First-principles data

MnIrAl in I4/mmm, tetragonal; r²SCAN; FM stabilisation energy against the most favourable competing order -199 meV per magnetic atom
CrSnF7 in P2/c, monoclinic; r²SCAN+U+rVV10; FM stabilisation energy against the most favourable competing order -4 meV per magnetic atom